First-principles data

Calculations on the (201) facet of CaPt3P (calcium platinum phosphide) [#129] (outermost layer P, subsurface Pt) with DFT (r2SCAN) yield a surface energy of 1.01 J m⁻².
Calculations on the (100) facet of rubidium hypophosphite (RbH2PO2) [#62] (outermost layer H, subsurface RbPO2) with DFT (r2SCAN) yield a Δz of surface H (positive away from the slab center) of -0.04 angstrom.
With r2SCAN with HSE06 band edges, we obtain for a F dopant on a Te site in HgCu2SiTeS3 [#8] (in the growth limit that most favours this defect) a ΔHf (EF = E_VBM + Eg/2) of 0.70 eV.
With DFT (r2SCAN), we obtain for the (110) facet of AgPdRhO4 (silver palladium rhodium oxide) [#74] (outermost layer 2 O, subsurface PdRh and, on the other side, outermost layer Ag, subsurface 2 O) a γ_avg of 1.28 J m⁻² and a mean tensile surface stress τ (in-plane average) of 0.3 N/m.
With DFT (r2SCAN), we obtain for AlZnON(120) [#29] (outermost layer Zn0.5O0.5 (out of AlZnON), subsurface Zn0.5AlO0.5N (out of AlZnON) and AlZnON) an E − E_VBM of occupied surface states of 0.34 eV and an isotropic surface stress f (tensile positive) of -0.8 N/m.
Calculations on the (001) facet of YRuB2 (yttrium ruthenium boride) [#62] (outermost layer Ru, subsurface Y) with DFT (r2SCAN) yield a Δz of surface Ru (positive away from the slab center) of -0.23 angstrom.
Calculations on O vacancy in Sr3(BO3)P [P63/mmc] (in the growth that favours it most) with r2SCAN with HSE06 band edges yield a ΔHf (EF = E_VBM + Eg/2) of 1.29 eV.
Calculations on the (100) facet of NiMn4O8 (nickel manganese oxide) [#12] (outermost layer 2 O, subsurface Mn and, on the other side, outermost layer O, subsurface NiMn2O2) with r2SCAN+U yield a γ_avg of 0.83 J m⁻², an E − E_VBM of occupied surface states of 0.57 eV and a mean tensile surface stress τ (in-plane average) of 0.7 N/m.
Calculations on a Se dopant on a S site in niobium trisulfide (NbS3) [#14] (crystallographic site 4e at (0.38, 0.16, 0.59), synthesis conditions most favoring the defect) with r2SCAN+rVV10 with HSE06 band edges yield a defect formation energy ΔHD,q (q = +2, EF = EV) of 0.33 eV and a defect formation energy ΔHD,q (q = 0, EF = EV) of 0.19 eV.
With r2SCAN+U, we obtain for the (110) surface of GdMoO4 [I41/amd] (ending in 2 O over GdMo) a surface energy of 0.77 J m⁻².
Calculations on the (10-10) surface of TmAgSi [P-62m] (ending in half a plane of Ag over Si and, on the other side, ending in half a plane of Ag over TmAgSi) with DFT (r2SCAN) yield a γ_avg of 1.61 J m⁻² and a mean tensile surface stress τ (in-plane average) of 0.8 N/m.
Calculations on O vacancy in Mg3V2O8 [R-3m] (site 18h at 0.15 0.85 0.58) with hybrid DFT (HSE06) (remark: further charges may be stable) yield a (+/0) donor level above the valence band of 3.74 eV and a donor ionization energy (+/0) of 1.23 eV.
Calculations on Be on B's site in Bi3B5O12 [Pnma] (site 4c at 0.44 0.25 0.61) with hybrid DFT (HSE06) (remark: further charges may be stable) yield an acceptor ionization energy (0/−) of 0.76 eV and a (0/−) acceptor level below the conduction band of 3.93 eV.
With DFT (r2SCAN), we obtain for the (100) facet of thallium dihydrogen phosphate (TlH2PO4) [#14] (outermost layer half a plane of H, subsurface O) a γ_avg of 0.17 J m⁻² and a mean tensile surface stress τ (in-plane average) of 0.1 N/m.
With DFT (r2SCAN), we obtain for the (101) facet of CaZnO2 (calcium zinc oxide) [#62] (outermost layer Zn, subsurface O) an offset of the empty surface band minimum below the bulk CBM of 0.23 eV and an isotropic surface stress f (tensile positive) of -0.4 N/m.
With r2SCAN with HSE06 band edges, we obtain for H at an interstitial site in strontium hexafluorozirconate (SrZrF6) [#67] a (+/−) transition level above the valence band of 6.17 eV and a (+/−) transition level below the conduction band of 2.55 eV.